First-principles data

1. NiTeSe(11-20) surface (P3m1, #156), 5.6 Å thin film: PBEsol near-Fermi-level density of states (DOS, window half-width ≈ 0.2 eV) 0.696 states/eV per atom
2. Ti6CN5(100) surface (C2/m, #12), 4.5 Å thin film: PBE average distance from each atom to its closest neighbor 2.067 Å, distance between the top and bottom atomic planes of the slab 2.962 Å, closest atom–atom distance 2.019 Å
3. InCu7O4 (indium copper oxide) (C2/m, #12): r2SCAN unit cell dimension a 6.338 Å, b 5.975 Å, unit cell dimension c 9.098 Å
4. vacancy-ordered double perovskite Cs2WCl6(110) surface (Fm-3m, #225), 3.6 Å thin film: PBEsol surface energy per unit area 0.13 J m-2